DFT results

Crystal	Symmetry	Functional	Volume per atom [Å3/atom]
SiPSe	#52	HSE06+D3	21.6
MnTi₂O₅	#63	r²SCAN	11.7